## clean Ru(0001), surface Ru atom (bonded to 9 Ru, and to Ti of the adsorbate; level with the adsorbate-free surface's top heavy atom) beside the adsorbed product of the step Ti(NMe2)4 → Ti(NMe2)3* + NMe2*, areal coverage of 0.99 per square nanometer
r2SCAN+rVV10 results
remark: the product may have lower forms
shortest bond length Ru-Ru: 2.61 Å
longest bond length Ru-Ru: 2.80 Å
bond length Ru-Ti (to the adsorbate): 2.49 Å